Formula & Case & Functional & Remark & Result \\
\hline
C_i near SiO$_{2}$/4H-SiC on the polar (0001) and (0001̄) faces (model 3) & interface 2 between 4H-SiC (C face, (000-1)) and amorphous SiO$_{2}$, 5.0 Å into the SiO$_{2}$, bonded to 1 O + 1 Si at charge +2, to 1 O + 2 Si at charge -2 & HSE06 & one site in one model & net spin moment, q = +1 1 Bohr magnetons; nearest-neighbour distance of the C atom (C–O), q = +1 1.168 angstrom; IAO charge of the C atom, charge state +1 -0.03 e; Hirshfeld spin on the main spin-bearing atom, O, q = +1 0.41 Bohr magnetons \\
near-interface V_O–H defect in the o-HfO$_{2}$(100)/a-SiO$_{2}$ stack & 0.7 Å from interface 1, on the orthorhombic HfO$_{2}$ side & HSE06 & one site in one model; the passivant doesn't stay bonded at the defect; the defect moves or rebonds away from this site; its depth differs with its charge & net spin moment, q = +3 0.00 Bohr magnetons; nearest-neighbour distance of the H atom (H–O), q = +3 0.965 angstrom; IAO charge of the H atom, charge state +3 0.41 e \\
In on Al's site near the interface of Al2O3 on As-terminated In0.5Ga0.5As(001) & 0.4 Å deep in a-Al$_{2}$O$_{3}$ from interface 1 (top As-terminated (001) surface of In$_{0.5}$Ga$_{0.5}$As), 4-fold O-coordinated site & HSE06 & one site in one model & net spin moment, q = -1 1 Bohr magnetons; nearest-neighbour distance of the In atom (In–O), q = -1 2.080 angstrom; IAO charge of the In atom, charge state -1 0.71 e; Hirshfeld spin on the main spin-bearing atom, In, q = -1 0.34 Bohr magnetons \\